Computed values

α-cristobalite SiO2(101) slab with single (Q3) silanols at a coverage of 4.9 nm⁻², N atom (in Cl3H3MoN2; bonded to 2 H and N; donating an H bond to O) of the adsorbed product of the step O-MoCl4* + N2H4 → O-MoCl3(NHNH2)* + HCl (earlier: MoCl5 binds at O-H and loses Cl as HCl), coverage 0.61 per nm² by r2SCAN ΔSCF on r2SCAN+rVV10 geometries (remark: not checked against measurements; the product may have lower forms) -> N 1s core-level shift (CLS) from the line of N with bonds to 2 H and to N in gas-phase N2H4 -0.07 eV, initial-state contribution to the N 1s core-level shift relative to N bonded to 2 H and N in gas-phase N2H4 2.38 eV, final-state contribution to the N 1s core-level shift relative to N bonded to 2 H and N in gas-phase N2H4 -2.45 eV